Al (Fm3̄m), substitutional Re on the Al site at the maximum of the generalized stacking fault energy (GSFE) curve for 1/6[112̄] slip on the (111) plane
functional: r²SCAN
remark: not checked against measurements; the reference site may not be converged
segregation energy at the site closest to the fault plane (negative = bound): 0.188 eV
minimum segregation energy among sites near the fault, negative if attractive: -0.051 eV
Δγ per 1% of sites (dilute random solution estimate): 10.1 mJ/m²

Ru (P6₃/mmc), hafnium on a ruthenium site at an I1-type (0001) stacking fault
functional: PBEsol on r2SCAN geometries
remark: not checked against measurements
segregation energy at the site closest to the fault plane (negative = bound): -0.372 eV

Mg in place of one Ti atom in the top plane of the Ti(0001) surface
functional: rev-vdW-DF2
remark: this method missed its lab check on pure metals; magnetic, but relaxed without spin; run without spin, though it may be magnetic; reference state: magnetic, but relaxed without spin
segregation energy relative to the equivalent site 4.5 Å below the surface (negative if this site is favored): -0.88 eV

O in place of one N atom in the top plane of the TiN(100) surface
functional: BEEF-vdW on rescaled rev-vdW-DF2 geometries
remark: the same calculation in rev-vdW-DF2 missed its lab check on pure metals; reference state: run without spin, though it may be magnetic
segregation energy relative to the equivalent site 4.3 Å below the surface (negative if this site is favored): -0.54 eV

SiC (P6₃mc), substitutional Te on the Si site at the (4,2) single Shockley stacking fault on the (0001) plane, 6H polytype, Zhdanov symbol read towards the Si-terminated face, charge state q = 0
functional: PBEsol on r2SCAN geometries
remark: not checked against measurements
segregation energy at the site closest to the fault plane (negative = bound): -0.168 eV
minimum segregation energy among sites near the fault, negative if attractive: -0.202 eV

CoSi(100) slab with one Ga atom substituted at the Co site 0.1 Å below its Co/Si-terminated surface
functional: RPBE on rescaled rev-vdW-DF2 geometries
remark: the same calculation in rev-vdW-DF2 missed its lab check on pure metals
segregation energy relative to the equivalent site 4.3 Å below the surface (negative if this site is favored): -2.08 eV

Cu (Fm-3m), Ag on Cu's site at the top of the slip by 1/2[1-10] on (110)
functional: RPBE on r2SCAN geometries
remark: not checked against measurements
segregation energy at the site closest to the fault plane (negative = bound): -0.042 eV

GaN (P6₃mc), In replacing Ga at the I2 fault, (0001) plane,, in the q = 0 charge state
functional: PBEsol on r2SCAN geometries
remark: not checked against measurements
segregation energy at the site closest to the fault plane (negative = bound): 0.007 eV
minimum segregation energy among sites near the fault, negative if attractive: 0.000 eV

Mo (Im3̄m), silicon on a molybdenum site at a coherent twin boundary (CTB) on (112)
functional: PBEsol on r2SCAN geometries
remark: not checked against measurements
segregation energy at the site closest to the fault plane (negative = bound): -0.002 eV
minimum segregation energy among sites near the fault, negative if attractive: -0.157 eV

CdTe (F4̄3m), phosphorus on a tellurium site at a coherent twin boundary (CTB) on (111), rotational twin, defect charge q = -1
functional: HSE06 on r2SCAN geometries
remark: not checked against measurements
dopant segregation energy at the site closest to the fault plane, taken from the side of the polar fault with the lower dopant energy, negative values meaning segregation is favored: 0.016 eV
minimum segregation energy over sites near the planar fault, for the side of the polar fault on which the defect has the lower energy, negative if bound to the fault: 0.007 eV

Al₃Sc (Pm3̄m), Ga substituting for Al at the (111) antiphase boundary, 1/2[11̄0] translation across the fault plane
functional: r2SCAN (VASP)
remark: not checked against measurements
segregation energy at the site closest to the fault plane (negative = bound): 0.005 eV
minimum segregation energy among sites near the fault, negative if attractive: -0.029 eV

ZnO (P6₃mc), lithium on a zinc site at an I1-type (0001) stacking fault, in the q = -1 charge state
functional: r²SCAN
remark: not checked against measurements
dopant segregation energy at the site closest to the fault plane, taken from the side of the polar fault with the lower dopant energy, negative values meaning segregation is favored: 0.067 eV
minimum segregation energy over sites near the planar fault, for the side of the polar fault on which the defect has the lower energy, negative if bound to the fault: 0.000 eV